DFT results

r2SCAN50 gives P substituting for S (site 1 of 4) in Li2CoGeS4 in Pc (1 in 16) a calculated maximum gap around the Fermi energy of 4.397 eV, a calculated energy separation between the highest filled and lowest empty states of 4.397 eV, a net spin magnetic moment per cell of 13 μB and a maximum site-projected spin moment of 2.749 μB.
Hartree-Fock gives Na substituting for Li (site 2 of 2) in Li6CoO4 in P42/nmc (1 in 24) a calculated maximum gap around the Fermi energy of 13.47 eV and a calculated energy separation between the highest filled and lowest empty states of 13.47 eV.
PET-MAD-S 1.6 (machine-learned potential) predicts that a neutral Hf-on-Zr antisite (site 2 of 2) in HfZr2TaSe8 in P2/m (24-atom cell, from the pure elements) (remark: doubtful: it includes the strain energy of another functional's geometry) has a formation energy E_f of 0.07 eV.
BEEF-vdW gives Se substituting for Sb (site 1 of 5) in InGa5AsSb5 in P3m1 (1 in 20) (remark: doubtful: it includes the strain energy of another functional's geometry) an energy of substitution of -0.34 eV.
HSE06 gives the (11-20) surface of intermetallic Cu6InSn in P-6m2, No. 187 (slab thickness = 8.1 Å) (remark: doubtful) an E_vac − EF of 4.12 eV.
r²SCAN predicts that a neutral Ti vacancy in Ti6NO in R-3 (32-atom cell, from the pure elements) has a formation energy E_f of 3.31 eV.
HSE06 predicts that an O-for-N substitution (O(N)) (site 3 of 3) in Ti8Al2CN5 in P-3m1, No. 164 (x_O = 20%) has an electronic DOS in a window of about ±0.4 eV centered on the Fermi energy of 0.265 states/eV per atom.
r²SCAN gives Zr2Ta2MoC5 in Imm2 an electronic DOS in a window of about ±0.2 eV centered on the Fermi energy of 0.316 states/eV per atom.
HSE06 gives the (100) surface of EuZn2Sn2 in P4/nmm (4.5 Å film) an E_vac − EF of 4.14 eV.
vdW-DF2 predicts that a Sn-for-Al substitution (Sn(Al)) in intermetallic Ti5ZnAl2 in C2/m, No. 12 (site fraction 1/8) (remark: doubtful: it includes the strain energy of another functional's geometry) has an energy of substitution of 1.09 eV.
PBEsol gives K2PtTeSe in C2/m, No. 12 a volume per atom of 29.2 Å³/atom.
LDA gives a sheet of GeAsSe in C2/m (5 layers) a CBM depth below vacuum of 4.38 eV.